DFT results

| formula | space group | case | theory | volume [Å³/atom] |
|---|---|---|---|---|
| C3H9IPb | P21/m | - | rVV10 | 13.0 |
| YCo2Si2 | No. 139 | - | GGA-PBEsol | 14.2 |
| Sc3HfAg4 | No. 139 | I4/mmm-type order, 42% pairs of dissimilar atoms | GGA-PBEsol | 19.3 |
| ordered Mo1.5W1.5Si | No. 155 | ε_biax = +2% in the (0001) plane | HSE | 14.9 |